a single Nb adatom on Al(111)
functional: transition-state theory on r2SCAN+rVV10
remark: this method missed its lab check on barriers; functionals disagree on its spin; the prefactor is assumed, and may be tenfold off
rate per path of exchange with a surface atom (25 °C): 4.9 s⁻¹
rate per path of exchange with a surface atom (100 °C): 1100 s⁻¹
rate per path of exchange with a surface atom (250 °C): 530000 s⁻¹
rate per path of exchange with a surface atom (400 °C): 1.6e+07 s⁻¹